First-principles data

formula, space group, system, functional, remark, ⁴⁷Ti isotropic hyperfine coupling constant [MHz], anisotropic HFCC b(⁴⁷Ti) in A∥ = A_iso + 2b [MHz]
rutile TiO2, P4_2/mnm, "W dopant on a Ti site (W_{Ti}), charge +1, spin 1/2, about D2h symmetry, nucleus: Ti with 6 O at 1.93 to 1.99 Å, 2.98 Å from the atom with the most spin, mean of 2 alike", PBEsol on HSE06 geometries, hardly checked against measurements for such a metal, -4.40, -1.09